## MoCr$_{2}$AlC$_{2}$ [P6$_{3}$/mmc]
DFT-PBEsol results
compression modulus: 202 GPa

## Ti$_{6}$Si$_{2}$BC [C2/m]
PET-OMat-S (machine-learned potential) results
compression modulus: 155 GPa

## RhCu$_{2}$Al$_{4}$ [C2/m]
PET-OMat-S (machine-learned potential) results
compression modulus: 114 GPa

## Cs4CdAs2 [R-3m]
hybrid DFT (HSE06) results
compression modulus: 12 GPa

## MoAsF$_{6}$ [R$\bar{3}$]
MACE-MPA-0 (machine-learned potential) results
compression modulus: 29 GPa

## TiNbMo$_{3}$Al$_{3}$ [Pmm2]
PET-OMat-S (machine-learned potential) results
compression modulus: 161 GPa

## CsTlCu$_{2}$I$_{4}$ [I222]
PET-MAD-S 1.6+D3(BJ) (machine-learned potential) results
compression modulus: 11 GPa

## Ba2C2Br [C2/c]
SevenNet-0 (machine-learned potential) results
remark: doubtful: it relaxed to a cell whose proportions differ from the given one's by over 8%
compression modulus: 36 GPa